When orthorhombic SnCdCaGeTe4 in Pmmm, No. 47 is calculated with r2SCAN+rVV10, the ΔH_f is -0.62 eV per atom.
When triclinic TaInTl2S5 in P-1, No. 2 is calculated with r2SCAN, the ΔH_f is -0.80 eV per atom.
When the (101) tetragonal Pd2FeMn surface in P4/mmm, No. 123 is calculated with r2SCAN, the surface energy per unit area is 1.77 J m⁻².
When Mn2Au3Sb3 in P1 is calculated with r2SCAN+rVV10, the site magnetic moment (max.) is 4.20 μB, the magnetization is 0.00 T, the abs(P(E_F)) is 1 % and the min(E_non-FM) − E_FM is -76 meV per magnetic atom.
We ran r2SCAN+rVV10 on the (105) tetragonal BeCu3Te4 surface in I-42m, No. 121 and found that its surface energy per unit area is 0.58 J m⁻².
When orthorhombic VMg3O4 in Cmm2, No. 35 is calculated with r2SCAN, the ΔH_f is -2.78 eV per atom.
When triclinic Sn3Sc4O12 in P-1, No. 2 is calculated with r2SCAN+rVV10, the V/N is 11.5 Å3/atom.
When monoclinic Te2S in P21, No. 4 is calculated with r2SCAN+rVV10, the ΔH_f is 0.04 eV per atom.
We ran r2SCAN on hexagonal MgC2 in P6/mmm, No. 191 and found that its V/N is 15.6 Å3/atom.
When monoclinic NiFeY5 in Cc, No. 9 is calculated with r2SCAN, the site magnetic moment (max.) is 2.38 μB, the magnetization is 0.00 T, the abs(P(E_F)) is 0.00 % and the min(E_non-FM) − E_FM is -40 meV per magnetic atom.
When monoclinic Hf3O5 in P21/c, No. 14 is calculated with r2SCAN, the calculated energy gap is 0.00 eV.
When cubic Cu4MgY in F-43m, No. 216 is calculated with r2SCAN, the shear modulus is 50 GPa and the elastic modulus is 128 GPa.